| crystal | theory | calculated band gap [eV] |
|---|---|---|
| pseudowollastonite-type SrSiO₃ | r²SCANh | 6.21 |